Computed values

compound & symmetry & method & theoretical smallest direct gap [eV] \\
\hline
trigonal ordered In0.875Ga0.125P0.625As0.375 & P3m1, No. 156 & M06-2X & 3.525 \\